Simulation summary

Crystal & System & Theory & Remark & IR intensity per cell with the field normal to the surface [km/mol] \\
\hline
α-cristobalite SiO2(101) slab bearing 4.9 single silanols (≡Si-OH) per square nanometer of surface & band of the symmetric C-H stretch of CH3 bonded to Si (3 modes per cell) at the reacting site before the step O-SiMe3* + InMe3 → O-InMe2* + SiMe4 (earlier: SiMe3(NMe2) binds at O-H and loses NMe2 as HNMe2), computational cell 1.6 nm² in area & r2SCAN+rVV10 & not checked against measurements & 2.2 \\